Calculated properties

Crystal  Symmetry  Method  Remark  Volume per atom [Å³ per atom]
orthorhombic Ni₂Cu₂Sn₃  #38  DFT (LDA)  -  16.1
CuZn5O6  P3m1  DFT-PBEsol  doubtful: the cell isn't fully relaxed  11.7
rhombohedral ordered Mg₀.₂Zn₀.₈Se₀.₄Te₀.₆  #160  DFT-PBEsol  -  26.6
CdI2-type ytterbium(II) iodide  #164  r2SCAN+D3(BJ)  -  39.5